Computed values

[r2SCAN] LaTi2BiO6 (space group R32), -0.8% biaxial strain in the (0001) plane: density of electronic states g(E) within roughly 0.2 eV on either side of the Fermi level = 0.453 states/eV per atom
[r2SCAN] Ge2Ga2Se5 (space group P-3m1): density of electronic states g(E) within roughly 0.2 eV on either side of the Fermi level = 0.143 states/eV per atom
[WC] TiHfCN (space group P4/mmm), +2.25% biaxial strain in the (001) plane: density of electronic states g(E) within roughly 0.2 eV on either side of the Fermi level = 0.295 states/eV per atom, average Fermi velocity = 6.673 10⁵ m/s, strain energy = 21.21 meV atom⁻¹, average in-plane stress (tensile positive) = 13.60 GPa
[SCAN] Ni3Ag3Sn2 (space group Pmm2): density of electronic states g(E) within roughly 0.2 eV on either side of the Fermi level = 0.596 states/eV per atom